formula, space group, case, method, E_vac − E_VBM [eV]
aluminum fluoride (AlF3), C2/m, (001)-oriented surface, r2SCAN, 11.1